First-principles data

DFT-PBEsol predicts that Zr₂Ti₃N₆ (space group C2/m) has an atomic volume of 11.0 Å^3/atom.
DFT-r2SCAN predicts that La₂Po₂O (space group Ibam) has a bulk elastic modulus of 54 GPa.
DFT-r2SCAN predicts that BaSrCu2 (space group Pmmn) has an atomic volume of 31.9 Å^3/atom.
r2SCAN+U gives Cu₂Mn₂Mo₃O₁₂ (space group P2₁2₁2₁) a total magnetic moment per atom of 0.00 μ_B/atom.
DFT-HSE06 predicts that CaSnF₆ (space group R-3) has a calculated band-gap energy of 8.10 eV.
DFT-HSE06 gives K₃LuF₆ (space group Ia-3) a calculated band-gap energy of 7.96 eV.
r2SCAN+rVV10 predicts that In3Nb4O8 (space group P-6m2) has a total magnetic moment per atom of 0.00 μ_B/atom.
DFT-r2SCAN gives CaGaAlGe (space group P-3m1) an elastic shear modulus of 41 GPa and a Young's modulus of 99 GPa.
DFT-r2SCAN predicts that Ag2HgGeSeS3 (space group Cm) has a ΔHf of -0.28 eV/atom.
the study of a defect in DD-RSH-CAM (with r2SCAN's lattice and size correction) predicts that a substitutional fluorine impurity at the oxygen site in calcite-type GaBO₃ has a DD-RSH-CAM donor transition level below the conduction band minimum of 0.72 eV, a defect acceptor ionization energy EA − EV from DD-RSH-CAM of 7.25 eV and a DD-RSH-CAM energy separation between the deepest defect level and the nearer of the VBM and CBM of 0.72 eV.
the RPA on parting layers (on PBEsol's orbitals, with r2SCAN+D4's spacing and relaxation) gives dehydroxylated pyrophyllite (Al2Si4O11) (space group P-1) an ACFDT-RPA exfoliation energy E_exf of 8.0 meV Å⁻².
DFT-r2SCAN gives an Y₂WC₂(131) slab (space group C2/c) a workfunction of 3.19 eV.
DFT-r2SCAN predicts that the (010) surface of TlGa5(OH)6F12 (space group P-1) has an ionization potential of 8.27 eV.
DFT-HSE06 predicts that MgGeV₂O₈ (space group P1) has a total magnetic moment per atom of 0.00 μ_B/atom.
DFT-r2SCAN gives a Pt₄Be(210) slab (space group I4/m) a workfunction of 5.52 eV.
DFT-r2SCAN gives LuO(OH) (space group Amm2) (remark: with most of the surface rearranged) a flatness of the equilibrium crystal shape of 1.22, a percentage of total facet area from the dominant form in the equilibrium morphology of 33 %, an average surface energy γ_avg of the Wulff particle of 0.73 J/m2 and a formation energy of a 5-nanometer particle of -2.597 eV/atom.